{"formula": "monoclinic Ga2O3", "case": "K_{Ga} defect, charge -1, spin 1/2, on the Ga site with 6 O at a mean 2.00 Å, about C1 symmetry, nucleus: K with 7 O at 2.29 to 2.99 Å, part of the defect, 2.35 Å from the atom with the most spin", "xc": "HSE06", "remark": "this charge is never the stable one", "quadrupole coupling constant CQ of ³⁹K [MHz]": 7.66, "η": 0.54, "N↑ − N↓ in the atom's Voronoi cell [electrons]": 0.025, "s-projected spin magnetization within the atom's PAW sphere [electrons]": 0.001, "l = 1 component of the spin population in the atom's PAW sphere [electrons]": 0.017, "Nd↑ − Nd↓ in the atom's PAW sphere [electrons]": 0.002}
{"formula": "alpha-quartz SiO2", "case": "(Ga_{Si} + K_{i}) complex, charge +1, spin 1/2, about C1 symmetry, nucleus: K with 8 O at 2.42 to 3.07 Å, part of the defect, 3.27 Å from the atom with the most spin", "xc": "r2SCAN on HSE06 geometries", "remark": "HSE06, which gave the structure, may spread the hole too far", "quadrupole coupling constant CQ of ³⁹K [MHz]": -5.64, "N↑ − N↓ in the atom's Voronoi cell [electrons]": -0.001}